Calculated properties

- cubic Laves phase Ir2Sr, ruthenium replacing iridium, 25% Ru doping: PW91 (remark: doubtful: the average over energy may be far from the value at the Fermi level itself, and can even change the other way) average DOS within approximately ±0.4 eV of the Fermi level 0.991 states/eV per atom
- WTaS3Se (P3m1, no. 156): r2SCAN meta-GGA average DOS within approximately ±0.4 eV of the Fermi level 0.322 states/eV per atom
- Co3Ti3Ge2Si (P-62m, no. 189): DFT (PBE) average DOS within approximately ±0.4 eV of the Fermi level 0.779 states/eV per atom, spin polarisation of the electronic states near the Fermi level 3.65 %, largest atomic spin magnetic moment 0.149 μB
- ordered NiSi0.25Ge0.75 (Pm, no. 6), aluminum replacing germanium (site 3 of 3), 8.33% Al doping: DFT (PBE) average DOS within approximately ±0.4 eV of the Fermi level 0.316 states/eV per atom
- KNa3In2Al2 (P-4m2): DFT (PBEsol) average DOS within approximately ±0.4 eV of the Fermi level 0.223 states/eV per atom, mixing enthalpy with respect to F-43m Na2InAl and F-43m K2InAl 18.39 meV/atom
- LuOs3B2 (P6/mmm), P substituting for B, 1 in 12: DFT (PBEsol) average DOS within approximately ±0.4 eV of the Fermi level 0.542 states/eV per atom
- α-titanium: DFT (PBEsol) average DOS within approximately ±0.4 eV of the Fermi level 1.242 states/eV per atom
- CaBe2Ge2-type Ni2LaAs2, silicon replacing arsenic (5-fold site), 25% Si doping: DFT-LDA average DOS within approximately ±0.4 eV of the Fermi level 0.540 states/eV per atom
- MoTaN2 (P-3m1, no. 164), carbon replacing nitrogen, 25% C doping: DFT (PBE) average DOS within approximately ±0.4 eV of the Fermi level 0.329 states/eV per atom
- ZrSi2 (Fddd): DFT (PBE) average DOS within approximately ±0.4 eV of the Fermi level 0.353 states/eV per atom
- C15 Ir2Sc: r²SCAN+rVV10 average DOS within approximately ±0.4 eV of the Fermi level 0.733 states/eV per atom
- Ti2Na2Sb2O (I4/mmm, no. 139), neutral sodium vacancy, supercell size: 35 atoms: DFT (PBEsol) (remark: doubtful: the average over energy may be far from the value at the Fermi level itself, and can even change the other way) average DOS within approximately ±0.4 eV of the Fermi level 0.495 states/eV per atom
- InBNSb (P3m1, no. 156), -1.2% biaxial strain in the (0001) plane, indexed on the ordered cell: DFT-LDA average DOS within approximately ±0.4 eV of the Fermi level 0.147 states/eV per atom
- PtSrSi (P2_13, no. 198): PW91 average DOS within approximately ±0.4 eV of the Fermi level 0.262 states/eV per atom
- NiPtTi2Si2 (Pmn2_1, no. 31): DFT (PBEsol) average DOS within approximately ±0.4 eV of the Fermi level 0.475 states/eV per atom
- ordered Hf0.5Zr0.25Ti0.25Si2 (Pm, no. 6), neutral zirconium-on-hafnium antisite defect (site 2 of 2), supercell size: 24 atoms: DFT-LDA average DOS within approximately ±0.4 eV of the Fermi level 0.251 states/eV per atom